{"compound": "PrZn", "space_group": "Pm-3m", "method": "r²SCAN", "5d orbital population per Pr atom (occupied states)": 2.7, "normalized first moment of the occupied Pr 5d projected density of states about E_F [eV]": -1.55, "3d orbital population per Zn atom (occupied states)": 9.9, "normalized first moment of the occupied Zn 3d projected density of states about E_F [eV]": -7.23}